V_O + H near the interface of a-HfO₂ on a-InGaZn₄O₇, 1.8 Å into the amorphous HfO2 from interface 1
functional: HSE06
remark: one site in one model; a metastable level; includes a wider rearrangement of the stack; this method missed its lab check
ε(+2/+1) − E_VBM, a-InGaZn₄O₇: 1.22 eV

oxygen vacancy (V_O) close to the interface between amorphous Al₂O₃ and amorphous InGaZn₄O₇, 5.1 Å into the amorphous Al2O3 from interface 2, at a site bonded to 3 Al
functional: r2SCAN
remark: one site in one model; one charge is only metastable; the same calculation in HSE06 missed its lab check
ε(+1/0) − E_VBM, a-InGaZn₄O₇: 2.65 eV